Calculated properties

Compound; Theory; Mean spins with what they induce (Mn) [μB]
A-site-ordered Mn2PrBaO6; r2SCAN meta-GGA; 3.49